Computed values

orthorhombic La2Ni4AsPN2 in Amm2; r2SCAN; E_form -0.92 eV per atom